Within GGA-PBEsol, Cd$_2$HgZnS$_4$ (space group No. 25) is found to have a ΔE$_f$ of -0.57 eV atom⁻¹. Within GGA-PBEsol, BaBi2S2O4 (space group C2) is found to have a bulk modulus B of 59 GPa. BaLaNO (space group No. 160) (+1.5% biaxial strain in the (10-10) plane) was studied in ωB97X, where its computed electronic band gap equals 6.72 eV. Within optB88-vdW, SnPbC$_3$Si$_3$ (space group No. 6) is found to have a density of states N(E) averaged over approximately E$_F$ ± 0.4 eV of 0.298 states/eV per atom. Rb$_2$ZnO$_2$ (space group No. 139) was studied in r²SCAN+D3(BJ) (remark: doubtful: it includes the strain energy of another functional's geometry), where its ΔE$_f$ equals -1.42 eV atom⁻¹. CaZnO$_2$ (space group No. 115) was studied in LDA, where its orientationally averaged effective hole mass (harmonic average) equals 3.320 m0. Rb$_2$Sc$_2$F$_4$Br$_3$Cl (space group No. 107) (-3% biaxial strain in the (001) plane) was studied in r²SCAN, where its strain energy E$_s$ equals 19.69 meV atom⁻¹ and its average in-plane stress (tensile positive) equals -4.520 GPa. HfZrCO (space group P4/mmm) was studied in r²SCAN, where its bulk modulus B equals 241 GPa.